Computed values

Crystal & Method & Transition-state energy relative to the adsorbed reactant [eV] \\
\hline
surface reaction CH$_{3}$C(CH$_{2}$)(CH$_{3}$)N_ads → CH$_{3}$C(CH$_{2}$)CH$_{3}$_ads + N_ads on single-crystal Mo(111) & RPBE//rev-vdW-DF2 & 0.36 \\